Simulation summary

formula & system & method & remark & result \\
\hline
oxygen vacancy (V_O) in amorphous gallium zinc oxide with Ga:Zn = 1:1 & 162-atom supercell, sample 8 & HSE06 hybrid DFT & a learned potential made the glass; not checked against measurements & percolation threshold energy for long-range hopping above the most stable site, charge state +2 2.32 eV \\
oxygen vacancy (V_O) in amorphous indium gallium oxide with In:Ga = 1:1 & sample mean & DD-PBE0 & a learned potential made the glass; not checked against measurements & percolation threshold energy for long-range hopping above the most stable site, charge state +2 1.47 eV \\
H interstitial in 1:3:2 (In:Ga:Zn) amorphous In-Ga-Zn oxide & 168-atom supercell, sample 5 & HSE06 (relaxed in HSE06) & a learned potential made the glass; the activation energy is too high, to judge by measurements & percolation threshold energy for long-range hopping above the most stable site, charge state +1 1.49 eV \\
oxygen vacancy (V_O) in amorphous indium gallium oxide with In:Ga = 3:1 & 180-atom supercell, sample 5 & DD-PBE0 & a learned potential made the glass; not checked against measurements; corrected for the glass's own relaxation & percolation threshold energy for long-range hopping above the most stable site, charge state +2 1.65 eV \\
an O vacancy in amorphous InGaZnO4 of low density (5.24 g/cm³) & 168-atom sample no. 6 & r2SCAN meta-GGA & a learned potential made the glass; not checked against measurements; corrected for the glass's own relaxation & percolation threshold energy for long-range hopping above the most stable site, charge state +2 1.64 eV \\
V_O defect in amorphous In$_{2}$O$_{3}$ & 180-atom supercell, sample 6 & HSE06 (relaxed in HSE06) & a learned potential made the glass; not checked against measurements; the highest saddle's energy is only estimated; corrected for the glass's own relaxation & percolation threshold energy for long-range hopping above the most stable site, charge state +2 1.12 eV \\
interstitial H in amorphous In-Ga oxide (In:Ga = 2:1) & 180-atom sample no. 7 & DD-PBE0 & a learned potential made the glass; the activation energy is too high, to judge by measurements & percolation threshold energy for long-range hopping above the most stable site, charge state +1 1.51 eV \\
oxygen vacancy (V_O) in amorphous indium gallium zinc oxide with In:Ga:Zn = 4:1:1 & 174-atom supercell, sample 6 & HISS & a learned potential made the glass; not checked against measurements & percolation threshold energy for long-range hopping above the most stable site, charge state +2 1.65 eV \\
interstitial H in amorphous In-Ga-Zn oxide (In:Ga:Zn = 4:2:3) & mean over samples & HSE06 hybrid DFT & a learned potential made the glass; the activation energy is too high, to judge by measurements & percolation threshold energy for long-range hopping above the most stable site, charge state +1 1.50 eV \\
H interstitial in 5:1:3 (In:Ga:Zn) amorphous In-Ga-Zn oxide & 168-atom supercell, sample 4 & DD-PBE0 & a learned potential made the glass; the activation energy is too high, to judge by measurements & percolation threshold energy for long-range hopping above the most stable site, charge state +1 1.46 eV \\
oxygen vacancy (V_O) in amorphous indium gallium zinc oxide with In:Ga:Zn = 3:2:1 & sample mean & HISS & a learned potential made the glass; not checked against measurements & percolation threshold energy for long-range hopping above the most stable site, charge state +2 1.58 eV \\
oxygen vacancy (V_O) in amorphous indium gallium zinc oxide with In:Ga:Zn = 5:1:6 & 162-atom supercell, sample 5 & HSE06 (relaxed in HSE06) & a learned potential made the glass; not checked against measurements & percolation threshold energy for long-range hopping above the most stable site, charge state +2 1.15 eV \\
oxygen vacancy (V_O) in amorphous indium gallium zinc oxide with In:Ga:Zn = 2:1:1 & 171-atom supercell, sample 6 & r2SCAN meta-GGA & a learned potential made the glass; not checked against measurements & percolation threshold energy for long-range hopping above the most stable site, charge state +2 1.08 eV \\
a-Ga$_{2}$O$_{3}$ with interstitial H & 180-atom supercell, sample 7 & r2SCAN meta-GGA & a learned potential made the glass; the activation energy is too high, to judge by measurements & percolation threshold energy for long-range hopping above the most stable site, charge state +1 1.25 eV \\
oxygen vacancy (V_O) in amorphous indium zinc oxide with In:Zn = 1:3 & 153-atom supercell, sample 1 & DD-PBE0 & a learned potential made the glass; not checked against measurements & percolation threshold energy for long-range hopping above the most stable site, charge state +2 1.00 eV \\
oxygen vacancy (V_O) in amorphous indium zinc oxide with In:Zn = 1:2 & 156-atom supercell, sample 1 & HSE06 (relaxed in HSE06) & a learned potential made the glass; not checked against measurements; the highest saddle's energy is only estimated & percolation threshold energy for long-range hopping above the most stable site, charge state +2 1.30 eV \\
oxygen vacancy (V_O) in amorphous indium zinc oxide with In:Zn = 5:1 & 174-atom supercell, sample 3 & r2SCAN meta-GGA & a learned potential made the glass; not checked against measurements; corrected for the glass's own relaxation & percolation threshold energy for long-range hopping above the most stable site, charge state +2 1.17 eV \\
H interstitial in 4:1:1 (In:Ga:Sn) amorphous In-Ga-Sn oxide & 155-atom supercell, sample 1 & HISS & a learned potential made the glass; the activation energy is too high, to judge by measurements & percolation threshold energy for long-range hopping above the most stable site, charge state +1 1.53 eV \\
oxygen vacancy (V_O) in amorphous gallium zinc oxide with Ga:Zn = 1:5 & 150-atom supercell, sample 3 & HSE06 hybrid DFT & a learned potential made the glass; not checked against measurements & percolation threshold energy for long-range hopping above the most stable site, charge state +2 1.73 eV \\
H interstitial in 1:1:2 (In:Ga:Zn) amorphous In-Ga-Zn oxide & sample mean & HISS & a learned potential made the glass; the activation energy is too high, to judge by measurements & percolation threshold energy for long-range hopping above the most stable site, charge state +1 1.34 eV \\
oxygen vacancy (V_O) in amorphous indium gallium zinc oxide with In:Ga:Zn = 1:1:4 & 156-atom supercell, sample 3 & DD-PBE0 & a learned potential made the glass; not checked against measurements; the highest saddle's energy is only estimated & percolation threshold energy for long-range hopping above the most stable site, charge state +2 1.50 eV \\
oxygen vacancy (V_O) in amorphous indium gallium zinc oxide with In:Ga:Zn = 10:1:1 & 177-atom supercell, sample 7 & DD-PBE0 & a learned potential made the glass; not checked against measurements; the highest saddle's energy is only estimated; corrected for the glass's own relaxation & percolation threshold energy for long-range hopping above the most stable site, charge state +2 1.17 eV \\
oxygen vacancy (V_O) in amorphous gallium zinc oxide with Ga:Zn = 2:1 & 168-atom supercell, sample 3 & HSE06 (relaxed in HSE06) & a learned potential made the glass; not checked against measurements & percolation threshold energy for long-range hopping above the most stable site, charge state +2 1.82 eV \\
an O vacancy in amorphous In-Ga oxide (In:Ga = 1:5) & 180-atom sample no. 3 & HISS & a learned potential made the glass; not checked against measurements; corrected for the glass's own relaxation & percolation threshold energy for long-range hopping above the most stable site, charge state +2 2.08 eV \\